First-principles data

With rev-vdW-DF2, we obtain for monoclinic ordered YSi$_{0.75}$Ge$_{1.25}$ (C2) (remark: doubtful: it includes the strain energy of another functional's geometry) a ΔH$_{mix}$ relative to YSi$_2$ (I41/amd) and YGe$_2$ (I41/amd) of 26.54 meV/atom.